Computed values

Q: What does r2SCAN give for SiBCNH3Cl5(012) surface [P21/m]?
A: The surface energy γ is 0.03 J m⁻².

Task: estimate the r2SCAN result for wurtzite MgTe(10-10) surface.
Answer: valence band maximum below the vacuum level 6.08 eV

Q: What does r²SCAN+rVV10 give for Ca2FeH6 [Fm-3m]?
A: The magnetic moment per atom is 0.00 μB/atom.

Q: What does r²SCAN+rVV10 give for the (11-1) surface of TlSeS [C2/c]?
A: The surface energy γ is 0.28 J m⁻².

Q: What does r2SCAN give for the (101) surface of Lu6Ni2Ga [Immm] (no spin)?
A: The workfunction is 3.72 eV.

Task: estimate the r2SCAN result for antiperovskite Li3OBr [Pm-3m].
Answer: elastic shear modulus 40 GPa and modulus of elasticity 96 GPa

Q: What does r²SCAN+DMFT at 600 K give for NiTeO4 [P21/c]?
A: The DMFT fractional weight of one magnetic ion species in the states at the poorer gap edge is 0.00 %.

Task: estimate the r2SCAN result for BaAg2SiS4 [I222].
Answer: mass density 4.56 g/cm^3, energy above the lowest-energy combination of other phases -26 meV atom⁻¹ and cohesive energy of the solid 4.10 eV per atom

Task: estimate the r²SCAN+DMFT at 600 K with a fixed double counting result for TiSnSb [Fddd].
Answer: magnetic-ion character at the poorer band edge in DMFT, set to 0 if gapless or if a wide band determines the gap 0.00 %

Q: What does PBEsol+DMFT at 600 K with U = 6.9 eV give for BiCoO3 [Pnma] (u: 6.9, double counting: following, bands: pbesol, kelvin: 600)?
A: The magnetic-ion character at the poorer band edge in DMFT, set to 0 if gapless or if a wide band determines the gap is 75 %.

Q: What does r2SCAN give for YNi4Cu8 [I4/mmm]?
A: The cell volume per atom is 12.4 Å³/atom.

Task: estimate the r²SCAN+rVV10 result for KReO4 [P21/c].
Answer: mass density 4.64 g/cm^3, energy above the lowest-energy combination of other phases 39 meV atom⁻¹ and cohesive energy of the solid 5.41 eV per atom
Experiment gives KReO4 (tetragonal, I41/a) a density of 4.68 g/cm³.